Simulation summary

gaseous PtO(OH)⁻, triplet, anion of: hydroxooxoplatinum / ωB97M-V//ωB97X-D3(BJ) (remark: the singlet is spin-contaminated, so the true gap is probably about twice this) / electronic energy of the singlet relative to the triplet 0.32 eV
amorphous InGaZnO4 of low density (4.75 g/cm³), In atom (bonded to 5 O; 3.14 Å from the defect) at an O vacancy holding one H (charge -1; as H on metal; the missing O was bonded to 1 In, 1 Ga and 1 Zn; nearest metals In at 1.7 Å, Zn at 1.8 Å, Ga at 2.3 Å, In at 3.7 Å and In at 4.2 Å) / LAK on r2SCAN geometries (remark: such values missed their lab check, which had only other elements; a learned potential made the glass; metals trap two of the electrons, and in HSE06 such forms are almost never as stable as charge +1) / quadrupole coupling C_Q of ¹¹⁵In 137 MHz
H-terminated Si(100)-(2×1), one H per surface dimer atom, BCl3 adsorbed, 1.18 nm² periodic slab model / r2SCAN+rVV10 / change in the cell's dipole moment on adsorption (positive if its positive end points outward) -0.01 e Å / zero-point correction to the adsorption energy 0.01 eV / harmonic entropy of adsorption (250 °C, 1 bar) -138 J/(mol K)
wurtzite GaN, Pt_{Ga}, uncharged, 3 unpaired e⁻ / DFT (r2SCAN) / displacement of Pt from the lattice site 0.02 Å
the reaction MoOCl4* → MoOCl3* + Cl* on Si-terminated tetragonal MoSi2(112) precovered with 12.1 O per nm², 1.24 nm² cell / optB88-vdW//rev-vdW-DF2 (remark: the same calculation in rev-vdW-DF2 missed its lab check on clean surfaces' barriers; the layer has a lower arrangement that the search missed; the surface itself rearranges; may include a further rebuilding of the surface; it binds differently on the clean surface; the top lies below the separated reactants or products) / energy of the transition state less that on the clean surface, both relative to the gas 0.83 eV
otherwise uncovered (110) surface of GaAs, reaction H* + H* → H2(g) (recombinative desorption) at two top atoms that surface each other across a trough (Ga-H and As-H), 1.35 nm² simulation cell / transition-state theory on RPBE//r2SCAN+rVV10 (remark: r2SCAN+rVV10 missed its lab check on barriers) / log10 of the rate constant of crossing the barrier in s⁻¹ (400 °C) 9.3 / log10 of the rate constant of crossing the barrier in s⁻¹ (550 °C) 10.0 / log10 of the rate constant of crossing the barrier in s⁻¹ (700 °C) 10.4
amorphous TiO2 with 4.1 OH per nm², reaction HfCl4 → HfCl3* + Cl*, 1.46 nm² cell / optB88-vdW//r2SCAN+rVV10 (remark: not checked against measurements; one patch of a glass that a learned potential made; other bonds change too) / reaction energy (from the separated reactants to the adsorbed products) -1.56 eV
α-cristobalite SiO2(101) with 4.9 Q³ silanols/nm², C atom (in C12H34HfN4; bonded to 3 H and N; C-N 1.48 Å; one of 3 alike) of reacted Hf(NEtMe)4 (turned into C12H34HfN4 (with H2 from the slab, on O)), at a coverage of 0.61/nm² / PBEsol ΔSCF on r2SCAN+rVV10 geometries (remark: not checked against measurements; other products may be lower) / core-level C 1s binding-energy shift (relative to C bonded to 3 H and N in gaseous Hf(NEtMe)4) 0.60 eV
amorphous 2:1:2 indium-gallium-zinc oxide, O atom (bonded to 2 In and 1 Ga; 3.29 Å from the defect) at an O vacancy holding one H (charge -1; as H on metal; the missing O was bonded to 2 In, 1 Ga and 1 Zn; nearest metals Zn at 1.9 Å, In at 2.0 Å, In at 2.5 Å, Ga at 2.6 Å and Zn at 3.2 Å) / DFT (r2SCAN) (remark: such values missed their lab check; a learned potential made the glass; metals trap two of the electrons, and in HSE06 such forms are almost never as stable as charge +1) / quadrupole coupling C_Q of ¹⁷O 4.31 MHz / field-gradient asymmetry η 0.20
loss of a neutral Ir atom on electron ionization of gaseous Ir(NO) to leave NO⁺ and 2 free electrons / PBE0-D3(BJ)//ωB97X-D3(BJ) (remark: not checked against measurements; includes a large, rough spin-orbit shift) / thermochemical threshold energy at 0 K 12.23 eV
cubic diamond (C), Hg_{C}, N↑ − N↓ equivalent to 1 μB at q = -1 and 0 μB at q = -2 / HISS / mass-weighted displacement ΔQ between the charge states (-1/-2) 0.87 amu^½ Å / largest displacement of an atom between the charge states (-1/-2) 0.05 Å
Hf0.5Zr0.5O2 (polar orthorhombic Pca2₁) doped with Mg on 3.12% of the cation sublattice and charge-balanced by vacancies on 1.56% of O sites, (111) film with εxx = εyy = 0% in the film plane, one Zr16Hf15MgO63 SQS supercell, all polar units switched together via the tetragonal phase / r2SCAN+rVV10 / mean travel of the anions relative to the cations 0.537 Å / effective charge of an anion over its travel -1.96 e
alpha-Al2O3, Al_{i}, charge +1, atom: Al with 3 O at 1.79 to 1.80 Å and 1 Al at 2.18 Å, bonded to the defect's own Al / r2SCAN ΔSCF (remark: such values missed their lab check, which had only other elements) / core-level Al 2p binding-energy shift (relative to the perfect crystal) -2.53 eV / initial-state part of the Al 2p shift (relative to the perfect crystal) -2.02 eV / final-state (screening) part of the Al 2p shift (relative to the perfect crystal) -0.51 eV
gaseous InCl2(OCH2CF3), name: dichloro(2,2,2-trifluoroethoxo)indium / binary-encounter-Bethe (BEB) theory on Hartree-Fock orbitals with an ωB97M-V threshold (remark: not checked against measurements) / total electron-impact ionization cross section at 12 eV 0.241 Å² / total electron-impact ionization cross section at 15 eV 1.50 Å² / total electron-impact ionization cross section at 20 eV 4.39 Å² / total electron-impact ionization cross section at 30 eV 9.33 Å² / total electron-impact ionization cross section at 50 eV 14.5 Å² / total electron-impact ionization cross section at 70 eV 16.3 Å²
Laves phase RbBi2, relaxed using the r2SCAN functional / r2SCAN with spin–orbit coupling + Boltzmann transport with a constant mean free path (remark: not checked against measurements; without dispersion, so weakly bound layers or chains may lie too far apart) / transverse orbital magnetoresistance Δρ/ρ (averaged over three axes, with field times mean free path at 100 T nm) 1.4 % / transverse orbital magnetoresistance Δρ/ρ (averaged over three axes, with field times mean free path at 1000 T nm) 49 % / longitudinal orbital magnetoresistance Δρ/ρ (averaged over three axes, with field times mean free path at 100 T nm) 1.4 % / longitudinal orbital magnetoresistance Δρ/ρ (averaged over three axes, with field times mean free path at 1000 T nm) 46 %
N_i at the Σ5(310)[001] STGB in L1_2 Al3Sc, segregant areal density 1.89 nm^-2 / DFT (r2SCAN) / shortest N-Al distance 1.89 Å / shortest N-Sc distance 2.22 Å / expansion normal to the boundary, relative to the clean one 0.04 Å